crystal & symmetry & case & functional & result & measured \\
\hline
CdGaAlSiAs4 & P-421m, No. 113 & - & r²SCANh & energy of formation -0.39 eV per atom & - \\
CdZnP4 & C2 & - & HSEsol & calculated band gap 1.98 eV & - \\
CuScTiBSe2 & P3m1, No. 156 & - & r²SCAN & energy of formation -0.75 eV per atom & - \\
BaAcGaTiO6 & F-43m & - & r²SCANh & energy of formation -3.21 eV per atom & - \\
PZT 75/25 (Pb4Zr3TiO12) & R3m, No. 160 & - & HSE06 & calculated band gap with spin-orbit coupling 3.75 eV; density 7.88 g/cm³ & - \\
lead niobate (PbNb2O6) & P-3, No. 147 & (0001) slab & r²SCAN & surface energy 0.31 J/m² & - \\
Cu3Zn2Ga & P4/mmm, No. 123 & - & r²SCAN & calculated band gap 0.00 eV & - \\
Al5O6(NO2)(OH)2 & P-1, No. 2 & - & r²SCAN+rVV10 & density 3.27 g/cm³; energy above competing phases 75 meV/atom; cohesive energy 5.64 eV/atom & - \\
Li2MgB4 & R-3m, No. 166 & - & rev-vdW-DF2 & volume 10.7 Å³ per atom & - \\
ScAu2Sn & Fm-3m & - & Meep, on r²SCAN & contrast of the mask's dense lines 93.3 %; mask's difference in best focus between two pitches 8.6 nm & - \\
NaDyS2 & R-3m & (10-17) surface & r²SCAN+rVV10 & surface energy 0.69 J/m² & - \\
Mg2CoH6 & P42/mnm, No. 136 & - & r²SCAN & least plasma energy over polarisations 1.06 eV; ratio of the second-greatest to the greatest of the three principal plasma energies 1; share of sunlight that a flat surface absorbs 73 %; transmittance of daylight through a film 200 nm thick 37 %; plasmonic quality −ε1/ε2 at 555 nm 0.00; reflectance at 555 nm 16 % & - \\
KNa3Ta4Si8O28 & P1 & - & at 0 K, r²SCAN & largest clamped Pockels coefficient r 0.69 pm/V; largest clamped n³r over the permittivity along the field 0.33 pm/V; clamped n³r in the best direction 3.1 pm/V & - \\
CaScB3O7 & Cmm2, No. 35 & - & DD-r²SCANH & excess of the least direct gap over the band gap by DD-r2SCANH 0.03 eV & - \\
UV(BO3)2 & R-3, No. 148 & - & r²SCAN+U & shear modulus 50 GPa; Young's modulus 134 GPa & - \\
diantimony tritelluride (Sb2Te3) & C2/m, No. 12 & temperature: 300 & Boltzmann equation in r²SCAN+rVV10 & mean lattice thermal conductivity at 300 K by the Boltzmann equation in r2SCAN 1.21 W/(m K); lattice thermal conductivity in its worst direction at 300 K by the Boltzmann equation in r2SCAN 0.63 W/(m K); ratio of the best direction's lattice thermal conductivity to the worst's at 300 K by the Boltzmann equation in r2SCAN 3.03; mean width of the phonons, as a share of their frequency, at 300 K by the Boltzmann equation in r2SCAN 2.77 %; share of the lattice thermal conductivity that is tunnelling between modes at 300 K by the Boltzmann equation in r2SCAN 9.63 % & Sb2Te3 (tetradymite, R-3m): thermal conductivity 2.4 W/(m K) (298 K) \\